DFT results

CaPd₅Si₂ [Immm] was studied in DFT (r2SCAN), where its interband ε2 (0.5 eV) equals 46, its interband ε2 (0.75 eV) equals 46, its interband ε2 (1 eV) equals 37, its interband ε2 (1.25 eV) equals 28, its interband ε2 (1.5 eV) equals 26 and its interband ε2 (2 eV) equals 16.
EuMoO4 [I41/a] was studied in DFT (r2SCAN), where its net moment equals 1.17 μB/atom.